First-principles data

crystal	symmetry	functional	remark	E<sub>mix</sub> (ref. Hg<sub>2</sub>Zn<sub>3</sub>Se<sub>4</sub>Te and Hg<sub>2</sub>Zn<sub>3</sub>S<sub>4</sub>Te, both R3m) [meV/atom]
Hg2Zn3Se3STe	Pm	DFT-HSE06	doubtful: it includes the strain energy of another functional's geometry	2.497
Hg2Zn3Se2S2Te	Pm	DFT-HSE06	doubtful: it includes the strain energy of another functional's geometry	4.096
Hg<sub>2</sub>Zn<sub>3</sub>SeS<sub>3</sub>Te	Pm, No. 6	DFT-r2SCAN	-	-2.036